* WO₅Te [No. 9]: r²SCAN 5d orbital population per W atom (occupied states) 3.1, barycentre of the filled part of the W 5d band referenced to the valence band edge E_v -4.48 eV, 5s orbital population per Te atom (occupied states) 1.4, barycentre of the filled part of the Te 5s band referenced to the valence band edge E_v -7.73 eV, 5p orbital population per Te atom (occupied states) 1.7, barycentre of the filled part of the Te 5p band referenced to the valence band edge E_v -4.52 eV
* C₁₂H₃₄Gd₂N₂O₂₆P₄ [No. 2]: r2SCAN+rVV10 shifted to the HSE06 gap lowest photon energy with direct absorption coefficient α_dir ≥ 1 μm⁻¹ 6.13 eV, calculated offset of the absorption onset above the band gap 0.57 eV, lowest photon energy with direct absorption coefficient α_dir ≥ 10 μm⁻¹ 6.47 eV, 589 nm absorption coefficient due to k-conserving transitions 0.00 per μm, theoretical maximum power conversion efficiency of a 0.5 μm thick solar cell from direct absorption 0.0 %
* Zn₂Mg₂CsP₃ [No. 47]: r²SCAN formation energy -0.64 eV per atom
* TcRb₃Cl₇ [No. 8]: r2SCAN+rVV10 shifted to the HSE06 gap lowest photon energy with direct absorption coefficient α_dir ≥ 1 μm⁻¹ 3.20 eV, calculated offset of the absorption onset above the band gap 0.02 eV, lowest photon energy with direct absorption coefficient α_dir ≥ 10 μm⁻¹ 3.60 eV, 589 nm absorption coefficient due to k-conserving transitions 0.00 per μm, theoretical maximum power conversion efficiency of a 0.5 μm thick solar cell from direct absorption 2.8 %
* C₁₂H₈CuN₂O₄ [No. 15]: r2SCAN+rVV10 2p orbital population per C atom (occupied states) 2.6, barycentre of the filled part of the C 2p band referenced to the valence band edge E_v -5.53 eV, 2p orbital population per O atom (occupied states) 4.7, barycentre of the filled part of the O 2p band referenced to the valence band edge E_v -3.48 eV
* Y3CoCu [C2/m]: r²SCAN volume per atom 23.8 Å³/atom
* Nb₂AuCuS₄ [No. 164]: r²SCAN convex hull distance ΔE_hull 56 meV/atom, cohesion energy 4.94 eV per atom, ρ_calc 6.49 g/cm³, formation energy E_f calculated with spin–orbit coupling (SOC) -0.933 eV per atom
* InAgSrF₆ [No. 102]: HSE06 calculated E_g 4.12 eV
* TaGaPbO₅ [No. 15]: r²SCAN electron effective mass m* 1.20 m0
* Sn₂KI₅ [No. 140]: r2SCAN+rVV10 shifted to the HSE06 gap calculated offset of the absorption onset above the band gap 0.42 eV, lowest photon energy with direct absorption coefficient α_dir ≥ 10 μm⁻¹ 3.21 eV, 589 nm absorption coefficient due to k-conserving transitions 0.0093 per μm, theoretical maximum power conversion efficiency of a 0.5 μm thick solar cell from direct absorption 11.9 %
* PtV₃Hf₂ [No. 166]: r²SCAN interband ε_2 at 0.5 eV 64, interband ε_2 at 0.75 eV 64, interband ε_2 at 1 eV 50, interband ε_2 at 1.25 eV 43, interband ε_2 at 1.5 eV 41, interband ε_2 at 2 eV 30
* W₂TlKO₈ [No. 15]: r²SCAN nearest-neighbour bond length d(W–O) 1.78 angstrom, nearest-neighbour bond length d(Tl–O) 2.24 angstrom, nearest-neighbour bond length d(K–O) 2.81 angstrom